[r²SCAN+D4] Al4S4IClBr2 (space group P1) (remark: doubtful: it includes the strain energy of another functional's geometry): mixing energy relative to Al2S2ClBr and Al2S2IBr in the Cm structure = -1.877 meV/atom